{"formula": "strontium subnitride", "sg": "R-3m, no. 166", "case": "neutral N-site vacancy", "xc": "r²SCAN+rVV10", "total magnetic moment change ΔM upon vacancy formation [Bohr magnetons]": 0.00}
{"formula": "In4Pt2Zr5", "sg": "Pnma, no. 62", "case": "neutral Zr-site vacancy", "xc": "DFT-r2SCAN", "total magnetic moment change ΔM upon vacancy formation [Bohr magnetons]": 0.00}
{"formula": "PtCaSiO5", "sg": "Pbam, no. 55", "case": "neutral O-site vacancy", "xc": "DFT-r2SCAN", "total magnetic moment change ΔM upon vacancy formation [Bohr magnetons]": 0.00}
{"formula": "Pd12Mg4B", "sg": "Im-3m, no. 229", "case": "neutral Mg-site vacancy", "xc": "DFT-r2SCAN", "total magnetic moment change ΔM upon vacancy formation [Bohr magnetons]": 0.00}